Computed values

Within strained cells' levels (r2SCAN, without spin-orbit coupling), half-Heusler ScNiBi is found to have an electrons' deformation potential of 0.7 eV. Within strained cells' levels (r2SCAN, without spin-orbit coupling), Be2SnGeSb4 (space group I-4) is found to have an electrons' deformation potential of 1.0 eV.